Calculated properties

Compound, Space group, Case, Functional, Remark, Result
half-Heusler ScAuSn, F-43m, +1.5% uniaxial strain along [001], PBEsol, -, "E_strain 1.450 meV/atom; σ (uniaxial, tension positive) 1.387 GPa"
orthorhombic Ti2ZrHfN4, Cmme, -, PBE, -, volume 11 Å^3/atom
tetragonal Sn2YKO6, P4/mmm, -, WC, doubtful: it includes the strain energy of another functional's geometry, enthalpy of formation -2.1 eV/atom
tetragonal Ni3Cu3Mn2, P4mm, -, PET-OMat-S (machine-learned potential), -, enthalpy of formation 0.0 eV/atom